compound & case & method & remark & log10 of the net turnover frequency in s⁻¹ at 150 °C, neglecting competing reactions & log10 of the net turnover frequency in s⁻¹ at 250 °C, neglecting competing reactions & log10 of the net turnover frequency in s⁻¹ at 350 °C, neglecting competing reactions \\
\hline
bare Ru(0001) slab & reaction Ru(tmm)(CO)3 → Ru(tmm)(CO)2* + CO* (Ru(tmm)(CO)3 = tricarbonyl(trimethylenemethane)ruthenium) at a full inhibitor layer of imidazole (bound by imidazole → C3H3N2* + ½ H2; 4.4 per nm²), A = 1.57 nm², P = 10 Pa & transition-state theory on r2SCAN+rVV10 & not checked against measurements; a spectator ligand has slipped on or left its metal; the inhibitors move aside, over an unknown barrier; with estimated vibrations & -23.8 & -19.5 & -16.5 \\